First-principles data

- ZrGeSi$_{2}$O$_{8}$ in I-4, (001) biaxial strain, ε = +1.5%: PBEsol calculated band gap 2.1 eV
- In2O in Pn-3m: LDA electronic density of states near the Fermi level (within about 0.2 eV) 0.592 states/eV per atom
- YZnFeO4 in R3m: PET-OMat-S (machine-learned potential) wavenumber of the lowest-lying optical phonon at the Brillouin zone centre (negative if imaginary) 93.40 cm⁻¹
- potassium germanium triiodide (KGeI$_{3}$) in Pm-3m: r2SCAN hole effective mass (harmonic mean over directions) 0.038 m₀
- Mg$_{2}$GeTiO$_{6}$ in P4/mmm: PBEsol (remark: doubtful) hole effective mass (harmonic mean over directions) 1.436 m₀
- ordered Mg$_{0.5}$Cd$_{0.5}$Te in R3m, (0001) biaxial strain, ε = -0.75%: PBEsol hole effective mass (harmonic mean over directions) 0.252 m₀, total energy per atom referenced to zero strain 0.894 meV atom⁻¹, average of the two in-plane principal stresses (tension taken as positive) -0.512 GPa
- HfWN in Cmmm: MACE-MPA-0 (machine-learned potential) (remark: without LO-TO splitting) ω$_{max}$(Γ) 468 cm⁻¹
- ordered Cs$_{0.5}$Rb$_{0.5}$MgBr$_{3}$ in P-6m2: PBE mean atomic volume 34 Å^3/atom
- NaYbSe$_{2}$ in R-3m: r2SCAN (remark: 4f levels left out) hole effective mass (harmonic mean over directions) 0.425 m₀
- molybdic anhydride (MoO$_{3}$), free-standing 2D crystal, in-plane ε$_{xx}$ = ε$_{yy}$ = -2%: r2SCAN electron affinity (EA) 6.9 eV
- PbMgSeTe in P3m1: PBEsol (remark: doubtful: it includes the strain energy of another functional's geometry) formation energy from the elements -0.6 eV atom⁻¹
- Li$_{2}$CoMn$_{3}$O$_{8}$ in R3m, (0001) biaxial strain, ε = +0.5%: PBEsol+U calculated band gap 0.5 eV
- ordered Ba$_{0.5}$Sr$_{0.5}$RuO$_{3}$ in Amm2: SevenNet-0 (machine-learned potential) wavenumber of the lowest-lying optical phonon at the Brillouin zone centre (negative if imaginary) 78.78 cm⁻¹
- chalcopyrite lithium indium ditelluride: PBEsol K$_{0}$ 27 GPa
- ordered Ge$_{0.25}$Si$_{0.75}$O$_{2}$ in C2, (001) biaxial strain, ε = -0.75%: SevenNet-0+D3(BJ) (machine-learned potential) mean atomic volume 14 Å^3/atom
- K$_{2}$LiFeH$_{6}$ in P4/mmm: PBEsol mean atomic volume 11 Å^3/atom